Calculated properties

Within PBEsol on HSE06 geometries, an osmium-for-titanium substitution (OsTi) in tetragonal SrTiO3 (charge +1, spin 3/2, about C1 symmetry, nucleus: Os with 6 O at 1.93 to 1.96 Å, part of the defect and with the most spin) (remark: transition-metal guests' couplings missed their lab check; much of the isotropic part may be the PAW potential's error; the PAW potential made test molecules' isotropic parts too large; some of the distortion may be the host's own; the orbital term is left out, and may be large; the isotropic part lacks core polarization) is found to have a ¹⁸⁹Os HFC constant a_iso of -191 MHz.